Calculated properties

compound  space group  method  mean plasma frequency [eV]
HfIr2  I41/amd  r²SCAN, from the Fermi surface  4.77